crystal, system, theory, remark, ΔE_rxn per atom removed (overall reaction) [eV]
"fluorinated bixbyite Y2O3(111), with 3.1 F per nm²", "reaction Y* + 3 F* + 2 Hacac(g) → Y vacancy + YF(acac)2(g) + 2 HF(g) at a top Y atom (originally bonded to 3 O and 3 F), 1.94 nm² cell", RPBE//r²SCAN+rVV10, r2SCAN+rVV10 missed its lab check on which materials etch, 5.35
α-AlF3(01-12) (CN = 5 site), "reaction Al* + 3 F* + CH4(g) → Al vacancy + AlF2(CH3)(g) + HF(g) at a top Al atom (originally bonded to 5 F), cell area 1.92 nm²", r²SCAN+rVV10, this method missed its lab check on which materials etch, 7.46